First-principles data

aluminum nitride, Y incorporated on the Al sublattice adjacent to a H interstitial, charge 0, spin 1/2, about Cs symmetry, nucleus: N with 4 Al at 1.88 to 1.91 Å, 2.27 Å from the atom with the most spin
functional: HSE06
remark: this charge is never the stable one
isotropic part of the nitrogen-14 hyperfine tensor: 10.6 MHz
dipolar hyperfine coupling T of ¹⁴N (A∥ = A_iso + 2T): 3.87 MHz
¹⁴N nuclear quadrupole coupling constant: -0.09 MHz
Voronoi spin population of the atom: 0.070 electrons
s contribution to the site's PAW-sphere spin magnetisation: 0.005 electrons
PAW-sphere p spin population of the atom: 0.049 electrons